Compound; System; Functional; Remark; Adsorption energy with respect to half a free trimethylaluminium dimer [eV]
TMA on the clean Ru(0001) surface; molecular adsorption, coverage 0.99 nm⁻²; rev-vdW-DF2; "the same calculation in r2SCAN+rVV10 missed its lab check; at best metastable, as a reacted form is lower in r2SCAN+rVV10"; -1.44